DFT results

Calculations on the junction between AlAs1−xPx (x = 0.125) and GaAs on a (001) AlAs substrate with HSE06 + spin-orbit coupling yield a CBO (GaAs relative to AlAs0.875P0.125) of -0.044 eV, a VBO (AlAs0.875P0.125 relative to GaAs) of -0.636 eV, a computed bandgap of AlAs0.875P0.125 of 1.951 eV and a computed bandgap of GaAs of 1.271 eV.